Simulation summary

According to r2SCAN+rVV10 with HSE06 band edges, F$_{Se}$ in triclinic Ge$_4$SeS$_3$ (P-1, triclinic) (chemically ordered alloy) (remark: this method missed its lab check on levels) has a zero-phonon line energy E$_{ZPL}$ for capture of an electron by the defect with charge 0 of 0.98 eV, a relaxation energy E$_{rel}$ (electron capture, initial charge 0) of 0.68 eV and a classical energy barrier to non-radiative electron capture by the defect in charge state 0 of 0.03 eV. According to HSE06, interstitial Pd in Zn4SeS3 (P-43m) (an ordered alloy) (remark: a lower state may be missing; this method missed its lab check on levels) has a zero-phonon line energy E$_{ZPL}$ for capture of an electron by the defect with charge +1 of 2.07 eV, a relaxation energy E$_{rel}$ (electron capture, initial charge +1) of 0.73 eV, a luminescence band maximum for radiative capture of an electron by the defect with charge +1 of 1.34 eV and a free-to-bound emission linewidth at 300 K (electron capture in charge state +1) of 0.47 eV. According to DD-RSH-CAM, Pt$_{Ga}$ in luzonite-type AlGa$_3$As$_4$ (chemically ordered alloy) has a zero-phonon line energy E$_{ZPL}$ for capture of an electron by the defect with charge 0 of 1.06 eV, a relaxation energy E$_{rel}$ (electron capture, initial charge 0) of 0.18 eV, an average phonon energy for electron capture in charge state 0 of 23 meV, a lower limit of the Huang-Rhys parameter for electron capture at q = 0 of 7.8, a classical energy barrier to non-radiative electron capture by the defect in charge state 0 of 1.05 eV and a luminescence band maximum for radiative capture of an electron by the defect with charge 0 of 0.87 eV. According to HSE06, Cr$_{i}$ in ZrHfO$_4$ (P-1, triclinic) (chemically ordered alloy) (remark: a lower state may be missing; this method missed its lab check on levels) has a zero-phonon line energy E$_{ZPL}$ for capture of an electron by the defect with charge +3 of 3.30 eV, a relaxation energy E$_{rel}$ (electron capture, initial charge +3) of 1.55 eV, an average phonon energy for electron capture in charge state +3 of 57 meV, a lower limit of the Huang-Rhys parameter for electron capture at q = +3 of 27.5, a classical energy barrier to non-radiative electron capture by the defect in charge state +3 of 0.49 eV and a luminescence band maximum for radiative capture of an electron by the defect with charge +3 of 1.74 eV. At the HSE06 level, Ru$_{i}$ in tetragonal AlInP$_2$ (P-4m2, tetragonal) (remark: a lower state may be missing; this method missed its lab check on levels) shows a zero-phonon line energy E$_{ZPL}$ for capture of an electron by the defect with charge +1 of 1.21 eV, a relaxation energy E$_{rel}$ (electron capture, initial charge +1) of 0.27 eV, an average phonon energy for electron capture in charge state +1 of 28 meV, a lower limit of the Huang-Rhys parameter for electron capture at q = +1 of 9.6, a classical energy barrier to non-radiative electron capture by the defect in charge state +1 of 0.81 eV and a luminescence band maximum for radiative capture of an electron by the defect with charge +1 of 0.94 eV. According to DD-RSH-CAM, Pd$_{Bi}$ in monoclinic BiSbTe$_3$ (P2/m, monoclinic) (chemically ordered alloy) (remark: an unsure finite-size correction; a charge may not be stable; this method missed its lab check on levels) has a zero-phonon line for hole capture in charge state -2 of 0.30 eV, a relaxation energy E$_{rel}$ (hole capture, initial charge -2) of 0.29 eV and a crossing-point barrier for nonradiative multiphonon hole capture by the center in charge state -2 of 0.00 eV. According to HSE06, Mn$_{Sc}$ in monoclinic Al$_7$ScN$_8$ (Cm, monoclinic) (chemically ordered alloy) (remark: this method missed its lab check on levels) has a zero-phonon line energy E$_{ZPL}$ for capture of an electron by the defect with charge 0 of 2.85 eV, a relaxation energy E$_{rel}$ (electron capture, initial charge 0) of 0.84 eV, an average phonon energy for electron capture in charge state 0 of 87 meV, a lower limit of the Huang-Rhys parameter for electron capture at q = 0 of 9.7, a classical energy barrier to non-radiative electron capture by the defect in charge state 0 of 1.20 eV and a luminescence band maximum for radiative capture of an electron by the defect with charge 0 of 2.01 eV. According to HSE06, Ag$_{i}$ in rutile GeO$_2$ (P4$_2$/mnm, tetragonal) (remark: a lower state may be missing; this method missed its lab check on levels) has a zero-phonon line energy E$_{ZPL}$ for capture of an electron by the defect with charge +2 of 2.13 eV, a relaxation energy E$_{rel}$ (electron capture, initial charge +2) of 1.27 eV, an average phonon energy for electron capture in charge state +2 of 67 meV, a classical energy barrier to non-radiative electron capture by the defect in charge state +2 of 0.15 eV, a luminescence band maximum for radiative capture of an electron by the defect with charge +2 of 0.86 eV and a free-to-bound emission linewidth at 300 K (electron capture in charge state +2) of 0.74 eV. According to r2SCAN+rVV10 with HSE06 band edges, Re$_{In}$ in cubic AlIn$_3$As$_4$ (P-43m, cubic) (chemically ordered alloy) has a zero-phonon line for hole capture in charge state 0 of 0.58 eV, a relaxation energy E$_{rel}$ (hole capture, initial charge 0) of 0.07 eV and a full width at half maximum of the emission band at 300 K for hole capture at charge 0 of 0.14 eV. At the r2SCAN with HSE06 band edges level, Fe$_{i}$ in orthorhombic Si$_2$CN$_4$ (Aea2, orthorhombic) (remark: a lower state may be missing) shows a zero-phonon line for hole capture in charge state 0 of 3.04 eV, a relaxation energy E$_{rel}$ (hole capture, initial charge 0) of 1.79 eV, a mean phonon energy E$_{ph}$ for capture of a hole by the 0 charge state of 59 meV, a crossing-point barrier for nonradiative multiphonon hole capture by the center in charge state 0 of 0.21 eV and a full width at half maximum of the emission band at 300 K for hole capture at charge 0 of 0.85 eV. According to DD-RSH-CAM, Pt$_{Pb}$ in macedonite (TiPbO$_3$) has a zero-phonon line energy E$_{ZPL}$ for capture of an electron by the defect with charge +1 of 3.44 eV, a relaxation energy E$_{rel}$ (electron capture, initial charge +1) of 1.04 eV, an average phonon energy for electron capture in charge state +1 of 72 meV, a lower limit of the Huang-Rhys parameter for electron capture at q = +1 of 14.5, a classical energy barrier to non-radiative electron capture by the defect in charge state +1 of 1.37 eV and a luminescence band maximum for radiative capture of an electron by the defect with charge +1 of 2.39 eV. According to HSE06, Mo$_{Ga}$ in cubic AlGa$_3$P$_4$ (P-43m, cubic) (chemically ordered alloy) has a zero-phonon line energy E$_{ZPL}$ for capture of an electron by the defect with charge +1 of 1.26 eV, a relaxation energy E$_{rel}$ (electron capture, initial charge +1) of 0.09 eV, a luminescence band maximum for radiative capture of an electron by the defect with charge +1 of 1.17 eV and a free-to-bound emission linewidth at 300 K (electron capture in charge state +1) of 0.16 eV. At the r2SCAN with HSE06 band edges level, Mo$_{i}$ in cubic Zn$_3$MgSe$_4$ (P-43m, cubic) (chemically ordered alloy) (remark: a lower state may be missing) shows a zero-phonon line for hole capture in charge state +1 of 1.47 eV, a relaxation energy E$_{rel}$ (hole capture, initial charge +1) of 0.33 eV, a mean phonon energy E$_{ph}$ for capture of a hole by the +1 charge state of 23 meV, a lower limit of the Huang-Rhys parameter for hole capture at q = +1 of 14.0, a crossing-point barrier for nonradiative multiphonon hole capture by the center in charge state +1 of 1.00 eV and a full width at half maximum of the emission band at 300 K for hole capture at charge +1 of 0.32 eV. According to DD-RSH-CAM, Mo on Ba's site in rhombohedral BaTiO3 (R3m) has a zero-phonon line energy E$_{ZPL}$ for capture of an electron by the defect with charge +4 of 2.86 eV, a relaxation energy E$_{rel}$ (electron capture, initial charge +4) of 1.14 eV, an average phonon energy for electron capture in charge state +4 of 84 meV, a lower limit of the Huang-Rhys parameter for electron capture at q = +4 of 13.6, a classical energy barrier to non-radiative electron capture by the defect in charge state +4 of 0.65 eV and a luminescence band maximum for radiative capture of an electron by the defect with charge +4 of 1.73 eV. According to HSE06, Br$_{Te}$ in 2H-MoTe$_2$ (remark: this method missed its lab check on levels) has a zero-phonon line for hole capture in charge state 0 of 0.77 eV, a relaxation energy E$_{rel}$ (hole capture, initial charge 0) of 0.18 eV, a mean phonon energy E$_{ph}$ for capture of a hole by the 0 charge state of 21 meV, a lower limit of the Huang-Rhys parameter for hole capture at q = 0 of 8.5, a crossing-point barrier for nonradiative multiphonon hole capture by the center in charge state 0 of 0.48 eV and a PL peak position for radiative hole capture by the 0 charge state of 0.59 eV. At the HSE06 level, Pt$_{B}$ in zinc-blende BP (F-43m, cubic) shows a zero-phonon line energy E$_{ZPL}$ for capture of an electron by the defect with charge +1 of 1.18 eV, a relaxation energy E$_{rel}$ (electron capture, initial charge +1) of 0.12 eV, an average phonon energy for electron capture in charge state +1 of 61 meV, a lower limit of the Huang-Rhys parameter for electron capture at q = +1 of 1.9, a classical energy barrier to non-radiative electron capture by the defect in charge state +1 of 2.39 eV and a luminescence band maximum for radiative capture of an electron by the defect with charge +1 of 1.06 eV. According to DD-RSH-CAM, Pd$_{i}$ in paratellurite (TeO$_2$) (remark: a lower state may be missing; this method missed its lab check on levels) has a zero-phonon line for hole capture in charge state 0 of 2.86 eV, a relaxation energy E$_{rel}$ (hole capture, initial charge 0) of 1.57 eV, a mean phonon energy E$_{ph}$ for capture of a hole by the 0 charge state of 37 meV, a lower limit of the Huang-Rhys parameter for hole capture at q = 0 of 42.8, a crossing-point barrier for nonradiative multiphonon hole capture by the center in charge state 0 of 0.27 eV and a PL peak position for radiative hole capture by the 0 charge state of 1.29 eV. At the HSE06 level, Fe$_{i}$ in tetragonal ZnMgSe$_2$ (P-4m2, tetragonal) (chemically ordered alloy) (remark: a lower state may be missing; this method missed its lab check on levels) shows a zero-phonon line energy E$_{ZPL}$ for capture of an electron by the defect with charge +2 of 1.55 eV, a relaxation energy E$_{rel}$ (electron capture, initial charge +2) of 0.37 eV, a luminescence band maximum for radiative capture of an electron by the defect with charge +2 of 1.19 eV and a free-to-bound emission linewidth at 300 K (electron capture in charge state +2) of 0.34 eV. At the r2SCAN with HSE06 band edges level, Mn$_{B}$ in monoclinic Al$_7$BN$_8$ (Cm, monoclinic) (chemically ordered alloy) (remark: this method missed its lab check on levels) shows a zero-phonon line energy E$_{ZPL}$ for capture of an electron by the defect with charge 0 of 2.78 eV, a relaxation energy E$_{rel}$ (electron capture, initial charge 0) of 0.76 eV, an average phonon energy for electron capture in charge state 0 of 85 meV, a lower limit of the Huang-Rhys parameter for electron capture at q = 0 of 8.9, a classical energy barrier to non-radiative electron capture by the defect in charge state 0 of 1.35 eV and a free-to-bound emission linewidth at 300 K (electron capture in charge state 0) of 0.62 eV. At the r2SCAN with HSE06 band edges level, Bi on Al's site in GaAl3P4 (P-43m) (an ordered alloy) shows a zero-phonon line for hole capture in charge state 0 of 1.30 eV, a relaxation energy E$_{rel}$ (hole capture, initial charge 0) of 0.13 eV, a mean phonon energy E$_{ph}$ for capture of a hole by the 0 charge state of 41 meV, a lower limit of the Huang-Rhys parameter for hole capture at q = 0 of 3.2, a crossing-point barrier for nonradiative multiphonon hole capture by the center in charge state 0 of 2.59 eV and a full width at half maximum of the emission band at 300 K for hole capture at charge 0 of 0.21 eV. At the r2SCAN with HSE06 band edges level, C on Zn's site in MgZn7Se8 (F-43m) (an ordered alloy, on the 24g site with 4 Se neighbours at a mean 2.46 Å) shows a zero-phonon line for hole capture in charge state 0 of 1.29 eV, a relaxation energy E$_{rel}$ (hole capture, initial charge 0) of 0.58 eV, a mean phonon energy E$_{ph}$ for capture of a hole by the 0 charge state of 19 meV, a lower limit of the Huang-Rhys parameter for hole capture at q = 0 of 29.8, a crossing-point barrier for nonradiative multiphonon hole capture by the center in charge state 0 of 0.22 eV and a full width at half maximum of the emission band at 300 K for hole capture at charge 0 of 0.42 eV. According to r2SCAN with HSE06 band edges, S on O's site in MgAl2O4 spinel (Fd-3m) has a zero-phonon line energy E$_{ZPL}$ for capture of an electron by the defect with charge +1 of 5.44 eV, a relaxation energy E$_{rel}$ (electron capture, initial charge +1) of 1.24 eV, an average phonon energy for electron capture in charge state +1 of 74 meV, a lower limit of the Huang-Rhys parameter for electron capture at q = +1 of 16.7, a classical energy barrier to non-radiative electron capture by the defect in charge state +1 of 3.54 eV and a free-to-bound emission linewidth at 300 K (electron capture in charge state +1) of 0.76 eV. At the DD-RSH-CAM level, Pd on Y's site in rhombohedral YOF (R-3m) shows a zero-phonon line for hole capture in charge state -2 of 5.06 eV, a relaxation energy E$_{rel}$ (hole capture, initial charge -2) of 1.92 eV, a mean phonon energy E$_{ph}$ for capture of a hole by the -2 charge state of 55 meV, a lower limit of the Huang-Rhys parameter for hole capture at q = -2 of 34.7, a crossing-point barrier for nonradiative multiphonon hole capture by the center in charge state -2 of 1.29 eV and a PL peak position for radiative hole capture by the -2 charge state of 3.14 eV. At the r2SCAN with HSE06 band edges level, Au$_{In}$ in cubic Al$_3$InAs$_4$ (P-43m, cubic) (chemically ordered alloy) shows a zero-phonon line for hole capture in charge state -2 of 1.21 eV, a relaxation energy E$_{rel}$ (hole capture, initial charge -2) of 0.16 eV, a mean phonon energy E$_{ph}$ for capture of a hole by the -2 charge state of 27 meV, a lower limit of the Huang-Rhys parameter for hole capture at q = -2 of 6.0, a crossing-point barrier for nonradiative multiphonon hole capture by the center in charge state -2 of 1.66 eV and a full width at half maximum of the emission band at 300 K for hole capture at charge -2 of 0.23 eV. At the DD-RSH-CAM level, Er$_{Y}$ in monoclinic Al$_3$YN$_4$ (Cm, monoclinic) (chemically ordered alloy) shows a zero-phonon line energy E$_{ZPL}$ for capture of an electron by the defect with charge +1 of 3.13 eV, a relaxation energy E$_{rel}$ (electron capture, initial charge +1) of 0.98 eV, an average phonon energy for electron capture in charge state +1 of 60 meV, a classical energy barrier to non-radiative electron capture by the defect in charge state +1 of 1.18 eV, a luminescence band maximum for radiative capture of an electron by the defect with charge +1 of 2.15 eV and a free-to-bound emission linewidth at 300 K (electron capture in charge state +1) of 0.63 eV. According to DD-RSH-CAM, Ni$_{i}$ in ZB InAs (remark: a lower state may be missing; this method missed its lab check on levels) has a zero-phonon line for hole capture in charge state +1 of 0.33 eV, a relaxation energy E$_{rel}$ (hole capture, initial charge +1) of 0.25 eV, a mean phonon energy E$_{ph}$ for capture of a hole by the +1 charge state of 20 meV, a lower limit of the Huang-Rhys parameter for hole capture at q = +1 of 12.5 and a crossing-point barrier for nonradiative multiphonon hole capture by the center in charge state +1 of 0.01 eV. According to HSE06, Cu$_{Zn}$ in sphalerite (ZnS) (remark: this method missed its lab check on levels) has a zero-phonon line energy E$_{ZPL}$ for capture of an electron by the defect with charge 0 of 2.30 eV, a relaxation energy E$_{rel}$ (electron capture, initial charge 0) of 0.27 eV, an average phonon energy for electron capture in charge state 0 of 33 meV, a lower limit of the Huang-Rhys parameter for electron capture at q = 0 of 8.0, a classical energy barrier to non-radiative electron capture by the defect in charge state 0 of 3.88 eV and a luminescence band maximum for radiative capture of an electron by the defect with charge 0 of 2.03 eV. At the HSE06 level, Fe$_{i}$ in molybdenite (MoS$_2$) (P6$_3$/mmc, hexagonal) (remark: a lower state may be missing; this method missed its lab check on levels) shows a zero-phonon line energy E$_{ZPL}$ for capture of an electron by the defect with charge +2 of 0.89 eV and a luminescence band maximum for radiative capture of an electron by the defect with charge +2 of 0.80 eV. According to DD-RSH-CAM, Ir$_{Cd}$ in wurtzite CdSe (P6$_3$mc, hexagonal) has a zero-phonon line energy E$_{ZPL}$ for capture of an electron by the defect with charge +1 of 1.39 eV, a relaxation energy E$_{rel}$ (electron capture, initial charge +1) of 0.42 eV, an average phonon energy for electron capture in charge state +1 of 22 meV, a lower limit of the Huang-Rhys parameter for electron capture at q = +1 of 19.5, a classical energy barrier to non-radiative electron capture by the defect in charge state +1 of 0.55 eV and a luminescence band maximum for radiative capture of an electron by the defect with charge +1 of 0.97 eV. At the r2SCAN with HSE06 band edges level, Pt on Nb's site in B-Nb2O5 (C2/c) shows a zero-phonon line energy E$_{ZPL}$ for capture of an electron by the defect with charge 0 of 2.45 eV, a relaxation energy E$_{rel}$ (electron capture, initial charge 0) of 0.89 eV, an average phonon energy for electron capture in charge state 0 of 63 meV, a lower limit of the Huang-Rhys parameter for electron capture at q = 0 of 14.2, a classical energy barrier to non-radiative electron capture by the defect in charge state 0 of 0.69 eV and a free-to-bound emission linewidth at 300 K (electron capture in charge state 0) of 0.61 eV. At the r2SCAN with HSE06 band edges level, Ar$_{i}$ in Al$_5$Y$_3$O$_{12}$ garnet (remark: the carriers may be the host's own; a lower state may be missing; the guest may have taken a host atom's site) shows a zero-phonon line energy E$_{ZPL}$ for capture of an electron by the defect with charge +2 of 3.37 eV. At the HSE06 level, Ir$_{Mo}$ in 2H-MoSe$_2$ (remark: a lower state may be missing) shows a zero-phonon line energy E$_{ZPL}$ for capture of an electron by the defect with charge +1 of 0.87 eV, a relaxation energy E$_{rel}$ (electron capture, initial charge +1) of 0.08 eV, a luminescence band maximum for radiative capture of an electron by the defect with charge +1 of 0.80 eV and a free-to-bound emission linewidth at 300 K (electron capture in charge state +1) of 0.15 eV.